{"formula": "bare TiN(100) versus amorphous SiO2 with 4.1 OH per nm²", "case": "initial uptake of (2,4-dimethylpentadienyl)(ethylcyclopentadienyl)ruthenium after the inhibitor acetylacetone (enol) (100 Pa; a layer with a one-molecule gap in each cell wherever it stays), precursor gas at 10 Pa", "xc": "transition-state theory on optB88-vdW//r2SCAN+rVV10 (no better than guessing on published processes)", "remark": "r2SCAN+rVV10 missed its lab check on sticking probabilities; first steps on ideal surfaces, not a film's selectivity; one patch of a glass that a learned potential made; the limits are for a further step that takes 1 s or no time; the slab has a lower form; this approach missed its lab check on selectivity; uptake on SiO2 is rough; uptake on TiN(100) may be too low", "lower bound on log₁₀(r_TiN(100)/r_SiO2) at 150 °C": -57.1, "upper-bound log10 uptake-rate ratio TiN(100)/SiO2 at 150 °C": -52.8}